crystal  symmetry  system  functional  remark  result
Hf5Fe2Au  I4/mcm  neutral Fe-on-Au antisite, 32-atom cell, from the pure elements  PBEsol  -  defect formation energy 1.4 eV
(1 1 0)-oriented Au3Nb2 surface  No. 139  8.1 Å film  r2SCAN  -  vacuum work function 4.4 eV
MgRh2Zn2  P4/mbm  (100) surface, 3.4 Å film  HSE06  -  DOS within ~0.2 eV of E_F 0.261 states/eV per atom
Hf3GeO8  No. 10  H(i)^0 center, 24-atom cell, from the pure elements  optB86b-vdW  doubtful: it includes the strain energy of another functional's geometry  defect formation energy 1.3 eV
PdV4Ta4  No. 8  -  HSE03  -  volume 16 Å³ per atom
(10-10)-oriented BiMg5 surface  No. 155  9.6 Å film  PBEsol  -  calculated bandgap 0.0 eV
Hf3Ti2S10  C2/m  sheet, 1 layer  r2SCAN  -  conduction band minimum below the vacuum level 5.7 eV
Cu5Co2  No. 166  -  r2SCAN  -  DOS within ~0.2 eV of E_F 0.399 states/eV per atom; near-E_F spin polarization -30.46 %; highest spin magnetic moment among all atomic sites 1.892 μB
Sr8SnPbO12  R-3  -  MN15  -  median optical excitation energy 11.79 eV
CuSr2Si  No. 160  -  PBEsol  -  bulk modulus K 27 GPa
(10-10)-oriented IrTiP surface  No. 189  16.1 Å film  PBEsol  -  vacuum work function 4.1 eV
(1 0 0)-oriented Ru2TaGe surface  No. 139  8.3 Å film  HSE06  -  calculated bandgap 0.0 eV
Nb9SeS8  No. 160  far pair  r2SCAN  -  DOS within ~0.4 eV of E_F 0.588 states/eV per atom; pair interaction energy (negative = attractive) -0.052 eV
Si6C  No. 160  V(Si)^0 center (site 11 of 12), 42-atom cell, Si-rich  HSE06  doubtful: it includes the strain energy of another functional's geometry  defect formation energy 3.1 eV
IrRuLaP2  No. 129  V(Ru)^0 center, 30-atom cell  r2SCAN  -  DOS within ~0.4 eV of E_F 0.406 states/eV per atom
InPd6La  No. 123  Sn(In) center, 1 in 4  PBEsol  -  substitution energy -0.4 eV
Cu4Na3KS4  No. 12  -  PBEsol  doubtful: the gap is so narrow that the bands may be inverted  effective mass of electrons 0.09 m₀
(1 1 0)-oriented Ni3V2 surface  No. 63  8.3 Å film  LDA  -  total magnetic moment per atom 0.1 Bohr magnetons per atom
SnAuPd2  No. 123  Ga(Sn) center, 1 in 8  SevenNet-0 (machine-learned potential)  -  substitution energy -0.1 eV
MnCuYTe3  No. 63  nanosheet, 2 layers  rVV10  doubtful  vacuum work function 4.6 eV
ZnCo2V2  No. 127  -  r2SCAN  -  enthalpy of formation 0.0 eV/atom
AlNb12Si5C6  No. 189  -  r2SCAN  -  D_calc 6.696 g cm⁻³; average nearest-neighbor distance ⟨d_NN⟩ 2.311 Å; a-axis length 5.545 Å; length of lattice vector c 12.62 Å; Al–neighbour distance averaged over the 12 closest atoms 2.976 Å; Si–neighbour distance averaged over the 12 closest atoms 2.938 Å
PtZrSSe3  No. 6  S(Se)^0 center (site 3 of 3), 24-atom cell  HSE06+D3(BJ)  -  calculated maximum gap around the Fermi energy 0.866 eV; calculated ε(lowest unoccupied) − ε(highest occupied) 0.866 eV
MgBeSe2  Cm  Po substituting for Se (next to 1 Be), 1 in 24  HSE06  -  substitution energy 1.9 eV